Within rev-vdW-DF2, the Mg2Rh3In(110) surface (P4/mmm) (6.6 Å film) (remark: doubtful: it includes the strain energy of another functional's geometry) is found to have a surface energy of 1.7 J/m2.

The (11-20) surface of HgP2 (Cm) (8.3 Å film) was studied in HSE06 (remark: doubtful: it includes the strain energy of another functional's geometry), where its surface energy equals 0.5 J/m2.

the face-centered cubic Rh(001) surface (13.2 Å film) was studied in optB88-vdW (remark: doubtful: it includes the strain energy of another functional's geometry), where its surface energy equals 2.6 J/m2.

Within PBEsol, the RbIO3(100) surface (Pmn2_1) (12.6 Å film) is found to have a surface energy of 0.2 J/m2.

Within HSE06, the RbCaBrI2(010) surface (P2_1/m) (9.2 Å film) is found to have a surface energy of 0.2 J/m2.

Within MACE-MPA-0 (machine-learned potential), the MgPdGa(100) surface (Pnma) (5.8 Å film) is found to have a surface energy of 0.9 J/m2.

Within HSE03, the MgIrGe(001) surface (P4/nmm) (12.3 Å film) (remark: doubtful: it includes the strain energy of another functional's geometry) is found to have a surface energy of 0.8 J/m2.

the ordered CdS0.6Te0.4(11-20) surface (R3m) (4.3 Å film) was studied in PBEsol, where its surface energy equals 0.2 J/m2.

the V2Pt(001) surface (Fmmm) (11.7 Å film) was studied in optB88-vdW (remark: doubtful: it includes the strain energy of another functional's geometry), where its surface energy equals 3.5 J/m2.

The (11-20) surface of Ta3TiC4 (R-3m) (6.2 Å film) was studied in HISS (remark: doubtful: it includes the strain energy of another functional's geometry), where its surface energy equals 4.0 J/m2.

Within HISS+SOC, the Ta2RuPt(001) surface (C2/m) (9.7 Å film) (remark: doubtful: it includes the strain energy of another functional's geometry) is found to have a surface energy of 2.5 J/m2.

Within r2SCAN, the La3Pt2NiZnSn2(010) surface (Amm2) (12.9 Å film) is found to have a surface energy of 1.0 J/m2.

the BaMgSnAs2(100) surface (Cmc2_1) (9.1 Å film) was studied in HSE06 (remark: doubtful: it includes the strain energy of another functional's geometry), where its surface energy equals 0.6 J/m2.

Within HSE06, the MgCd5Te6(010) surface (Cm) (13.7 Å film) is found to have a surface energy of 0.2 J/m2.

the MoNiP(110) surface (Pnma) (9.2 Å film) was studied in PBEsol, where its surface energy equals 2.2 J/m2.

Within PBEsol, the Y2ZrCo2(100) surface (Immm) (5.6 Å film) is found to have a surface energy of 1.7 J/m2.